DFT results

Hf3O (P6322) was studied in HISS, where its D(E) averaged from about 0.4 eV below to about 0.4 eV above EF equals 0.369 states/eV per atom. TiV5Pd3 (Fmm2) was studied in HSE06, where its D(E) averaged from about 0.4 eV below to about 0.4 eV above EF equals 0.912 states/eV per atom.